We ran r²SCAN+U and HSE06 on Rb3VF6 (C2/m) and found that its static dielectric constant ε_0 is 6.2.
We ran GGA-PBEsol on Ni8Ge2B3 (Pmmn) and found that its TCR at room temperature is 0.39 % per K, its 77 K resistivity is 2.9 μΩ cm, its 300 K resistivity of a 8 nm line along the most conductive of the three axes is 42 μΩ cm, its current-weighted average electron MFP ⟨ℓ⟩ at room temperature is 12 nm, its Drude lifetime τ_D at room temperature is 28 fs and its Wiedemann–Franz estimate of κ_e at room temperature is 33 W/(m K).
When barium indate (Ba2In2O5) (C2/c) is calculated with r2SCAN meta-GGA, the formation energy relative to the convex hull is 34 meV per atom, the E_coh per atom is 4.85 eV atom⁻¹ and the calculated density is 6.51 g/cm³.
We ran r2SCAN meta-GGA on La2ZrO5 (Pnma) and found that its square root of the per-axis mean-square displacement (MSD) of La at 298 K is 0.088 Å, its square root of the per-axis mean-square displacement (MSD) of Zr at 298 K is 0.064 Å and its square root of the per-axis mean-square displacement (MSD) of O at 298 K is 0.097 Å.
We ran HSE06 + SOC on electron carriers in ordered CdTe0.25S0.75 (R3m) and found that its Seebeck coefficient (1e+18 cm⁻³ doping, 600 K) is -297 μV K⁻¹, its Seebeck coefficient (1e+19 cm⁻³ doping, 600 K) is -162 μV K⁻¹ and its Seebeck coefficient (1e+20 cm⁻³ doping, 600 K) is -52 μV K⁻¹.
When VPd2 (Immm) is calculated with r2SCAN meta-GGA (remark: without LO-TO splitting), the top zone-centre optical mode is 223 cm-1.
When p-type conduction in Y4O4S3 (Amm2) is calculated with HSE06 + SOC, the Seebeck coefficient (1e+18 cm⁻³ doping, 600 K) is 611 μV K⁻¹, the Seebeck coefficient (1e+19 cm⁻³ doping, 600 K) is 414 μV K⁻¹, the Seebeck coefficient (1e+20 cm⁻³ doping, 600 K) is 224 μV K⁻¹ and the Seebeck coefficient (1e+21 cm⁻³ doping, 600 K) is 74 μV K⁻¹.
When Ba3Al10TiO20 (C2/m) (for T = 600 K) is calculated with r2SCAN meta-GGA, the frequency below which phonons contribute 50% of κ_L is 54 cm-1 and the frequency below which phonons contribute 90% of κ_L is 395 cm-1.
We ran r²SCAN + SOC on p-type conduction in cesium closo-dodecaborate (Cs2B12H12) (Fm-3) (remark: The holes are so heavy that they may hop rather than move in bands, which the calculation assumes) and found that its Seebeck coefficient (1e+18 cm⁻³ doping, 300 K) is 924 μV K⁻¹, its Seebeck coefficient (1e+19 cm⁻³ doping, 300 K) is 726 μV K⁻¹, its Seebeck coefficient (1e+20 cm⁻³ doping, 300 K) is 528 μV K⁻¹ and its Seebeck coefficient (1e+21 cm⁻³ doping, 300 K) is 330 μV K⁻¹.
We ran r²SCAN + SOC on silver tetrachloropalladate (Ag2PdCl4) (Cmce) (remark: The undoped crystal's own electrons and holes change the coefficient by 10 μV/K or more up to 10¹⁸ per cm³ at 900 K, and the second set's often at heavier doping and lower temperature too. Those values hang on the gap, and on giving electrons and holes the same relaxation time. r2SCAN usually makes a gap too narrow. HSE06 gives these bands a gap of 2.32 eV) and found that its intrinsic Seebeck coefficient at 600 K with DOS scattering is 901 μV K⁻¹ and its intrinsic Seebeck coefficient at 900 K with DOS scattering is 631 μV K⁻¹.
When manganese bismuth selenide (Bi2MnSe4) (C2/m) is calculated with r²SCAN+rVV10, the formation enthalpy is -0.58 eV atom⁻¹.
When SnSb2Se5 (P1) is calculated with r²SCAN and r²SCAN+rVV10, the electronic contribution to the dielectric constant is 6.94, the ionic dielectric constant is 3.84, the refractive index is 2.63, the optical anisotropy Δn is 0.552, the below-gap reflectance is 0.202 and the high-frequency polarizability α_∞ is 42.2 Å³ per formula unit.
When ordered Cs0.75Na0.25Pb (Cmcm) is calculated with r2SCAN meta-GGA, the F_vib including zero-point energy at 50 K is 8 meV per atom, the F_vib including zero-point energy at 100 K is -6 meV per atom, the F_vib including zero-point energy at 200 K is -50 meV per atom, the F_vib including zero-point energy at 298 K is -106 meV per atom, the F_vib including zero-point energy at 600 K is -323 meV per atom and the F_vib including zero-point energy at 1000 K is -670 meV per atom.
We ran r²SCAN + SOC on electron carriers in ordered RuSb0.5As1.5 (Pm) (remark: The undoped crystal's own electrons and holes change the coefficient by 10 μV/K or more up to 10¹⁸ per cm³ at 300 K, up to 10¹⁹ at 600 K and up to 10²⁰ at 900 K, and the second set's often at heavier doping and lower temperature too. Those values, of which some even have their sign reversed, hang on the gap, and on giving electrons and holes the same relaxation time. r2SCAN usually makes a gap too narrow. HSE06 gives these bands a gap of 0.64 eV) and found that its Seebeck coefficient (1e+18 cm⁻³ doping, 900 K) is 27 μV K⁻¹, its Seebeck coefficient (1e+19 cm⁻³ doping, 900 K) is -13 μV K⁻¹, its Seebeck coefficient (1e+20 cm⁻³ doping, 900 K) is -222 μV K⁻¹ and its Seebeck coefficient (1e+21 cm⁻³ doping, 900 K) is -145 μV K⁻¹.
We ran r2SCAN meta-GGA on BaCa2Ti2O7 (I4/mmm) (remark: has imaginary modes) and found that its electronic contribution to the dielectric constant is 5.04, its refractive index is 2.25, its optical anisotropy Δn is 0.026, its below-gap reflectance is 0.147, its high-frequency polarizability α_∞ is 20.8 Å³ per formula unit and its largest ω_LO among the polar modes is 773 cm-1.
We ran r²SCAN + SOC on electron carriers in orthorhombic germanium monoselenide (remark: The undoped crystal's own electrons and holes change the coefficient by 10 μV/K or more up to 10¹⁸ per cm³ at 900 K, and the second set's often at heavier doping and lower temperature too. Those values hang on the gap, and on giving electrons and holes the same relaxation time. r2SCAN usually makes a gap too narrow. HSE06 gives these bands a gap of 1.34 eV) and found that its maximum S²σ/τ at room temperature for abs(S) ≥ 100 μV/K is 24 ×10¹⁰ W/(m K² s).